{"formula": "SrGaAlS4", "sg": "P4/nbm", "case": "Hg substituting for Al, 1 in 4", "xc": "PBEsol", "remark": "doubtful", "substitutional energy [eV]": 4.13}
{"formula": "TaPd5Al4(110) surface", "sg": "P4/mmm, No. 123", "case": "thickness t = 6.3 Å", "xc": "optPBE-vdW", "electronic DOS in a window of about ±0.2 eV centered on the Fermi energy [states/eV per atom]": 0.415}
{"formula": "Pd5Ag4", "sg": "I4/mmm, No. 139", "case": "neutral Pd-site vacancy (next to 6 Ag and 6 Pd), in the silver-rich limit, using a cell of 27 atoms", "xc": "r2SCAN+rVV10", "defect formation enthalpy ΔH_f [eV]": 1.27}
{"formula": "CoGa2", "sg": "Cmcm", "case": "(001) surface, 12.1 Å film", "xc": "LDA", "computed VBM–CBM gap [eV]": 0.00}
{"formula": "SrRhIrGe2", "sg": "I-4m2", "case": "neutral Ge-on-Rh antisite, 25-atom cell", "xc": "HSEsol", "electronic DOS in a window of about ±0.4 eV centered on the Fermi energy [states/eV per atom]": 0.293}
{"formula": "NbGaF6", "sg": "P312, No. 149", "xc": "PBEsol", "a [angstrom]": 5.617, "c-axis lattice parameter [angstrom]": 5.452}
{"formula": "NbW7", "sg": "P4/mmm", "case": "Ti substituting for W (site 4 of 4), 1 in 28", "xc": "r2SCAN+SOC", "electronic DOS in a window of about ±0.4 eV centered on the Fermi energy [states/eV per atom]": 0.374}
{"formula": "Ba3Au3Ag2", "sg": "Cmcm", "xc": "PBEsol", "remark": "without LO-TO splitting", "highest Γ-point phonon frequency [cm^-1]": 126}
{"formula": "NiCo2Se4", "sg": "I4_1/amd, No. 141", "case": "substitutional Sb impurity at the Se site, 1 in every 16 substituted", "xc": "r²SCAN", "electronic DOS in a window of about ±0.4 eV centered on the Fermi energy [states/eV per atom]": 0.548}
{"formula": "Ta4Nb2V", "sg": "P2_1/m, No. 11", "xc": "PBEsol", "electronic DOS in a window of about ±0.4 eV centered on the Fermi energy [states/eV per atom]": 1.384, "mixing energy relative to Ta4Nb3 and Ta4V3 in the R-3m structure [meV atom⁻¹]": 15.28}
{"formula": "alpha-zinc phosphide", "sg": "P4_2/nmc, No. 137", "case": "substitutional Ti impurity at the Zn site (site 1 of 3), 1 in every 24 substituted", "xc": "SCAN+rVV10", "remark": "doubtful: it includes the strain energy of another functional's geometry", "substitutional energy [eV]": -0.24}
{"formula": "Ag2GaGeTe4", "sg": "I-4, No. 82", "case": "neutral Ga-site vacancy, 32 atoms/cell", "xc": "HSE06", "electronic DOS in a window of about ±0.4 eV centered on the Fermi energy [states/eV per atom]": 0.258}
{"formula": "MgNiO3(001) surface", "sg": "Pnma, No. 62", "case": "thickness t = 7.3 Å", "xc": "HSE06", "remark": "doubtful: it includes the strain energy of another functional's geometry", "surface energy σ [J/m2]": 1.56}
{"formula": "TiV5", "sg": "Cmmm, No. 65", "xc": "MACE-MPA-0 (machine-learned potential)", "remark": "without LO-TO splitting", "highest Γ-point phonon frequency [cm^-1]": 243}
{"formula": "RbPt2Se2S", "sg": "C2/m", "xc": "LDA", "remark": "doubtful: it includes the strain energy of another functional's geometry", "ΔE_f [eV/atom]": -0.64}
{"formula": "VNi3", "sg": "P6_3/mmc, No. 194", "xc": "PBEsol", "ΔE_f [eV/atom]": -0.25}
{"formula": "ScHfP2", "sg": "R-3m, No. 166", "xc": "PBEsol", "computed VBM–CBM gap [eV]": 0.00}
{"formula": "TaW2MoP4", "sg": "P3m1, No. 156", "case": "substitutional S impurity at the P site (next to 3 Mo and 3 W), 1 in every 16 substituted", "xc": "r2SCAN+D3(BJ)-ATM", "electronic DOS in a window of about ±0.4 eV centered on the Fermi energy [states/eV per atom]": 0.393}
{"formula": "SrMgH4", "sg": "Cmc21", "case": "(010) surface, 19.9 Å film", "xc": "HSE06", "computed VBM–CBM gap [eV]": 3.79}
{"formula": "Sc2Pt3Sn", "sg": "P-3m1, No. 164", "xc": "r²SCAN", "a [angstrom]": 4.622, "c-axis lattice parameter [angstrom]": 11.55, "crystallographic density D_x [g/cm3]": 12.34, "average nearest-neighbour interatomic distance [angstrom]": 2.786, "shortest interatomic distance [angstrom]": 2.782}
{"formula": "CsLiHgSe2", "sg": "I-4m2", "case": "Co substituting for Li, 1 in 5", "xc": "HSE06", "substitutional energy [eV]": 2.28}
{"formula": "MgCdZn2O4", "sg": "R3m, No. 160", "case": "neutral Cd-on-Mg antisite defect, 32 atoms/cell", "xc": "PBEsol", "computed largest gap near E_F [eV]": 0.251, "computed energy gap between occupied and unoccupied states [eV]": 0.251}
{"formula": "BaPdCuGa2(110) surface", "sg": "P4/nmm, No. 129", "case": "thickness t = 8.7 Å", "xc": "PBEsol", "WF [eV]": 3.33}
{"formula": "CdSnZn2O4", "sg": "Pm, No. 6", "case": "neutral Zn-on-Sn antisite defect, 32 atoms/cell", "xc": "rVV10", "remark": "doubtful: a label or description may not fit the structure that was computed", "computed largest gap near E_F [eV]": 1.211, "computed energy gap between occupied and unoccupied states [eV]": 1.211}